DFT results

Crystal & Symmetry & System & Theory & Remark & Result & expt. \\
\hline
tetragonal Al1 As2 Ga1 & P4/mmm, tetragonal & Si at the Al position (SiAl), 1 in 8 & PBE+D3(BJ) & doubtful: it includes the strain energy of another functional's geometry & substitution energy 0.71 eV & - \\
AuPdZn2 & Fm-3m & (110) surface, 6.6 Å film & DFT (PBE) & - & mean distance to the nearest neighbour 2.666 Å; distance between the film's outermost nuclei 4.576 Å; shortest distance between two atoms 2.595 Å & - \\
Pt2Mo-type VNi2 & - & - & WC & - & density of states within about 0.2 eV of the Fermi level 0.846 states/eV per atom; mean Fermi velocity 3.517 10⁵ m/s & - \\
tetragonal Ge2 Ru2 Th1 & I4/mmm, tetragonal & neutral Ru on the Th site (RuTh), 25-atom cell, from the pure elements & DFT (PBEsol) & - & defect formation energy 5.14 eV & - \\
CuPt-ordered In2AsSb & R3m, rhombohedral & (11-20)-oriented surface, 8.8 Å film & DFT (LDA) & - & mean distance to the nearest neighbour 2.641 Å; distance between the film's outermost nuclei 7.561 Å; shortest distance between two atoms 2.590 Å & - \\
orthorhombic Ag2 Au3 In3 Pd4 & Imm2, orthorhombic & - & r²SCAN+D3(BJ)-ATM & - & density of states within about 0.4 eV of the Fermi level 0.323 states/eV per atom & - \\
monoclinic O4 W1 Zn1 & C2/c, monoclinic & two-dimensional crystal, 3 layers & r²SCAN+rVV10 & - & cleavage energy 0.44 J/m2 & - \\
Al2NP & P-4m2 & - & rSCAN & - & calculated band gap 1.70 eV & - \\
rock-salt NaF & Fm-3m & Hg substituting for Na, 1 in 16 & DFT (PBE) & - & net spin moment of the cell 1 μB; largest spin moment on one atom 0.352 μB & - \\
trigonal B1 Ga1 N2 & P3m1, trigonal & (11-20)-oriented surface, 8.6 Å film & vdW-DF-cx & doubtful: it includes the strain energy of another functional's geometry & surface energy 0.90 J/m2 & - \\
tetragonal Al2 As1 P1 & P-4m2, tetragonal & neutral interstitial O atom (O_i), 32-atom cell, from the pure elements & DFT (r2SCAN) & doubtful: it includes the strain energy of another functional's geometry & defect formation energy -2.03 eV & - \\
orthorhombic Cr1 Li3 O4 & Pmn2_1, orthorhombic & F at the O position (FO) (site 2 of 3), 6.25% F & DFT (LDA) & - & largest spin moment on one atom 1.335 μB & - \\
monoclinic Ge1 Ni1 Pt1 Si1 & P2_1/m, monoclinic & (010)-oriented surface, 7.2 Å film & DFT (PBE) & - & surface energy 1.38 J/m2 & - \\
orthorhombic C1 Hf1 N1 Zr1 & Pmn2_1, orthorhombic & (100)-oriented surface, 6.4 Å film & MACE-MPA-0 (machine-learned potential) & - & surface energy 2.59 J/m2 & - \\
monoclinic S5 Se1 & C2, monoclinic & - & PBE+D3(BJ) & - & energy of mixing from Se and S in the P3121 structure 16.43 meV/atom & - \\
3R-MoTe2 & - & two-dimensional crystal, 2 layers & rev-vdW-DF2 & doubtful & ionization energy 5.01 eV & MoTe2 (P63/mmc): ionisation energy 4.9 eV ((0001) face, photoemission) \\
trigonal C1 Nb1 Ta1 & P3m1, trigonal & - & DFT (PBEsol) & - & bulk modulus 254 GPa & - \\
Mo2NiB2 & Immm & (010) surface, 9.0 Å film & DFT (PBEsol) & - & density of states within about 0.2 eV of the Fermi level 0.468 states/eV per atom & - \\
monoclinic NiP2 & C2/c & (001) surface, 12.1 Å film & DFT (r2SCAN) & - & surface energy 1.84 J/m2 & - \\
monoclinic Pt3 S2 Se4 & C2/m, monoclinic & neutral Se monovacancy (VSe) (site 1 of 2), 27-atom cell & PBE+D3(BJ) & - & mean outward shift of the defect site's first shell of neighbours -0.005 Å; largest shift of a host atom 0.085 Å & - \\
ZrMoN2 & P-6m2 & W substituting for Mo, 8.33% W & DFT (PBEsol) & - & density of states within about 0.4 eV of the Fermi level 0.422 states/eV per atom & - \\
hexagonal N3 Nb2 Ta1 & P-6m2, hexagonal & - & DFT (PBE) & - & density of states within about 0.4 eV of the Fermi level 0.107 states/eV per atom & - \\
Heusler LuCu2In & Fm-3m & - & DFT (PBE) & - & lattice constant a 6.563 Å & a = 6.509 Å (MnCu2Al type) \\
zinc-blende InSb & F-43m, cubic & (110)-oriented surface, 6.9 Å film & DFT (r2SCAN) & - & ionization energy 4.80 eV & ionisation energy 4.84 eV (single crystal, (110) face, 1x1 surface) \\